Calculated properties

Within r2SCAN+rVV10 with HSE06 band edges, the hexagonal Ti2AlC (0001)/cubic RbAu (110) contact (remark: this method failed a lab check: a barrier's change between two metals on one substrate) is found to have a barrier height Φ_Bn of -0.278 eV and a barrier height Φ_Bp of 0.458 eV. Within r2SCAN+rVV10 with HSE06 band edges, the TaN (11-20) (P-6m2)/hexagonal AgCoO2 (0001) contact (remark: this method failed a lab check: a barrier's change between two metals on one substrate) is found to have a barrier height Φ_Bn of 1.46 eV and a barrier height Φ_Bp of 1.33 eV. Within r2SCAN+rVV10 with HSE06 band edges, the tetragonal Ni2B (110)/monoclinic LuNbO4 (010) contact (remark: this method failed a lab check: a barrier's change between two metals on one substrate) is found to have a barrier height Φ_Bn of 0.790 eV and a barrier height Φ_Bp of 4.41 eV. Within r2SCAN+rVV10 with HSE06 band edges, the face-centered cubic Pd (100)/orthorhombic LaInO3 (100) contact (remark: this method failed a lab check: a barrier's change between two metals on one substrate) is found to have a barrier height Φ_Bn of 1.81 eV and a barrier height Φ_Bp of 2.54 eV. Within r2SCAN with hybrid band edges, the YO1.09N0.27/4H-SiC insulator-semiconductor interface (remark: a learned potential made the glass; this method failed a lab check: barrier for electrons) is found to have an electron tunneling barrier of -0.317 eV. Within r2SCAN+rVV10 with HSE06 band edges, the orthorhombic ZrSi (001)/trigonal Ge2As2Te5 (0001) contact (remark: this method failed a lab check: a barrier's change between two metals on one substrate) is found to have a barrier height Φ_Bn of -0.0129 eV and a barrier height Φ_Bp of 0.465 eV. the hexagonal VB2 (10-12)/chalcopyrite AgAlTe2 (110) contact was studied in r2SCAN+rVV10 with HSE06 band edges (remark: this method failed a lab check: a barrier's change between two metals on one substrate), where its barrier height Φ_Bn equals 0.912 eV and its barrier height Φ_Bp equals 1.05 eV. Within r2SCAN with hybrid band edges, the Si0.8Ca0.2O1.8/4H-SiC insulator-semiconductor interface (remark: a learned potential made the glass; this method failed a lab check: barrier for electrons) is found to have an electron tunneling barrier of 2.67 eV. NiSi2 on BAs(110) was studied in r2SCAN with HSE06 band edges (remark: this method failed a lab check: a barrier's change between two contacts on one III–V crystal; this method failed a lab check: a barrier's change between two nitrides or other such compounds on Si or Ge), where its barrier height Φ_Bn equals 1.15 eV and its barrier height Φ_Bp equals 0.610 eV. Within r2SCAN+rVV10 with HSE06 band edges, the tetragonal BaNb7O9 (001)/cubic ZnS (110) contact (remark: this method failed a lab check: a barrier's change between two metals on one substrate) is found to have a barrier height Φ_Bn of 0.861 eV and a barrier height Φ_Bp of 2.54 eV. Within r2SCAN with HSE06 band edges, a film of HfGe2 on BeTe (001) (remark: this method failed a lab check: a barrier's change between two contacts on one III–V crystal; this method failed a lab check: a barrier's change between two nitrides or other such compounds on Si or Ge) is found to have a barrier height Φ_Bn of 1.34 eV and a barrier height Φ_Bp of 1.07 eV. P63/mmc Zr(0001) on Pnma LaFeO3(110) was studied in r2SCAN+rVV10 with HSE06 band edges (remark: this method failed a lab check: a barrier's change between two metals on one substrate), where its barrier height Φ_Bn equals 1.01 eV and its barrier height Φ_Bp equals 2.65 eV. Im-3m Nb(110) on P63/mmc Al5C3N(0001) was studied in r2SCAN+rVV10 with HSE06 band edges (remark: this method failed a lab check: a barrier's change between two metals on one substrate), where its barrier height Φ_Bn equals 0.691 eV and its barrier height Φ_Bp equals 1.61 eV. Within r2SCAN+rVV10 with HSE06 band edges, Fm-3m Pb(111) on Fm-3m HfO2(111) (remark: this method failed a lab check: a barrier's change between two metals on one substrate) is found to have a barrier height Φ_Bn of 0.999 eV and a barrier height Φ_Bp of 4.43 eV. the face-centered cubic Au (111)/tetragonal SrO2 (001) contact was studied in r2SCAN+rVV10 with HSE06 band edges (remark: this method failed a lab check: a barrier's change between two metals on one substrate), where its barrier height Φ_Bn equals 3.02 eV and its barrier height Φ_Bp equals 1.68 eV. Within r2SCAN+rVV10 with HSE06 band edges, the TaN (11-20) (P-62m)/high-temperature BaGeO3 (001) contact (remark: this method failed a lab check: a barrier's change between two metals on one substrate) is found to have a barrier height Φ_Bn of 1.80 eV and a barrier height Φ_Bp of 3.71 eV. the cubic TbHg (111)/rhombohedral In6WO12 (0001) contact was studied in r2SCAN+rVV10 with HSE06 band edges (remark: this method failed a lab check: a barrier's change between two metals on one substrate; 4f levels left out), where its barrier height Φ_Bn equals -0.212 eV and its barrier height Φ_Bp equals 3.93 eV. a film of CoSi on Ge (110) was studied in r2SCAN with HSE06 band edges, where its barrier height Φ_Bn equals 0.655 eV and its barrier height Φ_Bp equals -0.00257 eV. Within r2SCAN+rVV10 with HSE06 band edges, P42/mnm MoO2(100) on C2/c Ta2O5(100), fit 2 (remark: this method failed a lab check: a barrier's change between two metals on one substrate) is found to have a barrier height Φ_Bn of 1.81 eV and a barrier height Φ_Bp of 2.88 eV. Within r2SCAN+rVV10 with HSE06 band edges, the Ni (111)/CaCO3 (10−14) interface is found to have a barrier height Φ_Bn of 3.90 eV. Within r2SCAN+rVV10 with HSE06 band edges, the tetragonal Fe2B (001)/cubic BeSe (100) contact (remark: this method failed a lab check: a barrier's change between two metals on one substrate) is found to have a barrier height Φ_Bn of 2.05 eV and a barrier height Φ_Bp of 1.29 eV. Within r2SCAN+rVV10 with HSE06 band edges, the hexagonal YCu5 (0001)/zinc-blende BN (111)B contact (remark: this method failed a lab check: a barrier's change between two metals on one substrate) is found to have a barrier height Φ_Bn of 5.02 eV and a barrier height Φ_Bp of 0.776 eV. Within r2SCAN+rVV10 with HSE06 band edges, P63/mmc Ru(0001) on Pm-3m Ca3PN(100), fit 3 (remark: this method failed a lab check: a barrier's change between two metals on one substrate) is found to have a barrier height Φ_Bn of 1.57 eV and a barrier height Φ_Bp of 0.0457 eV. the cubic LaMg (110)/rhombohedral GeTe (11-20) contact was studied in r2SCAN+rVV10 with HSE06 band edges (remark: this method failed a lab check: a barrier's change between two metals on one substrate), where its barrier height Φ_Bn equals 0.224 eV.